formula & symmetry & method & principal component of the electric field gradient at the strontium site [×10²¹ V/m²] & ηQ(Sr) & Sr NQCC (absolute value) [MHz] & highest Sr NQR frequency [MHz] & principal component of the electric field gradient at the germanium site [×10²¹ V/m²] & ηQ(Ge) \\
\hline
tetragonal Ge2Ir2Sr & No. 139 & r2SCAN & -5.81 & 0.00 & 42.9 & 7.14 & 5.46 & 0.00 \\